DFT results

Formula, Symmetry, Theory, Cell volume per atom [Å^3/atom]
CaCu4Bi2, R-3m, r2SCAN+SOC, 20